Simulation summary

Compound  Space group  Case  Theory  Remark  Result
D022 TaPd3  I4/mmm  (101)-oriented single crystal, current direction [010], completely diffuse boundary scattering at the surfaces  r2SCAN + a Boltzmann size-effect model  not checked against measurements; its bulk resistivity comes from a calculation that missed its lab check  thin-film resistivity at 295 K and 5 nm thickness 17.6 uOhm cm; thin-film resistivity at 295 K and 10 nm thickness 13.7 uOhm cm; thin-film resistivity at 295 K and 20 nm thickness 11.4 uOhm cm
Mg2Ni3P (magnesium nickel phosphide)  R-3m  monocrystalline, zero surface specularity, mean over crystallographic orientations  RPBE + a Boltzmann size-effect model  not checked against measurements; its bulk resistivity comes from a calculation that missed its lab check  thin-film resistivity at 295 K and 5 nm thickness 37.2 uOhm cm; thin-film resistivity at 295 K and 10 nm thickness 30.1 uOhm cm; thin-film resistivity at 295 K and 20 nm thickness 26.4 uOhm cm; thin-film resistivity at 295 K and 50 nm thickness 24.4 uOhm cm
LaPd  Cmcm  averaged over orientations, single crystal with fully diffuse surfaces  PBEsol + a Boltzmann size-effect model  not checked against measurements; its bulk resistivity comes from a calculation that missed its lab check  thin-film resistivity at 295 K and 5 nm thickness 33.7 uOhm cm; thin-film resistivity at 295 K and 10 nm thickness 27.2 uOhm cm; thin-film resistivity at 295 K and 20 nm thickness 23.9 uOhm cm; thin-film resistivity at 295 K and 50 nm thickness 22.1 uOhm cm
Li5Ni3N3  P-62m  (0001) top surface, current along [11-20], single crystal with fully diffuse surfaces  r2SCAN + a Boltzmann size-effect model  not checked against measurements; its bulk resistivity comes from a calculation that missed its lab check  thin-film resistivity at 295 K and 5 nm thickness 804 uOhm cm; thin-film resistivity at 295 K and 10 nm thickness 419 uOhm cm; thin-film resistivity at 295 K and 20 nm thickness 227 uOhm cm
C54 TiGe2  Fddd  averaged over orientations, single crystal with fully diffuse surfaces, with a the shortest axis and c the longest  RPBE + a Boltzmann size-effect model  not checked against measurements; its bulk resistivity comes from a calculation that missed its lab check  thin-film resistivity at 295 K and 5 nm thickness 30.4 uOhm cm; thin-film resistivity at 295 K and 10 nm thickness 23.3 uOhm cm; thin-film resistivity at 295 K and 20 nm thickness 19.5 uOhm cm; thin-film resistivity at 295 K and 50 nm thickness 17.3 uOhm cm
intermetallic LuPdAl  P-62m  (10-11)-oriented single crystal, current direction [-12-10], completely diffuse boundary scattering at the surfaces  PBEsol + a Boltzmann size-effect model  not checked against measurements; its bulk resistivity comes from a calculation that missed its lab check; the lattice has imaginary phonons at 295 K in one or more functionals  thin-film resistivity at 295 K and 5 nm thickness 54.7 uOhm cm; thin-film resistivity at 295 K and 10 nm thickness 46.7 uOhm cm; thin-film resistivity at 295 K and 20 nm thickness 42.6 uOhm cm
CaAg2Ge2  I4/mmm  (101) top surface, current along [010], single crystal with fully diffuse surfaces  r2SCAN + a Boltzmann size-effect model  not checked against measurements; its bulk resistivity comes from a calculation that missed its lab check  thin-film resistivity at 295 K and 5 nm thickness 31.0 uOhm cm; thin-film resistivity at 295 K and 10 nm thickness 22.4 uOhm cm; thin-film resistivity at 295 K and 20 nm thickness 17.8 uOhm cm
intermetallic LiIrIn2  Fm-3m  (111)-oriented single crystal, current direction [10-1], completely diffuse boundary scattering at the surfaces  r2SCAN + a Boltzmann size-effect model  not checked against measurements; its bulk resistivity comes from a calculation that missed its lab check  thin-film resistivity at 295 K and 5 nm thickness 18.5 uOhm cm; thin-film resistivity at 295 K and 10 nm thickness 13.7 uOhm cm; thin-film resistivity at 295 K and 20 nm thickness 11.2 uOhm cm